chromium niobate (I4̄m2) by HSE06 hybrid DFT → largest spin moment on one atom 2.875 μB